Computed values

formula; symmetry; method; result
VCl3; R-3; r²SCAN+D4; V spin moment 1.73 μ_B
xenotime YPO4; I41/amd; r2SCAN meta-GGA; enthalpy of formation -3.28 eV atom⁻¹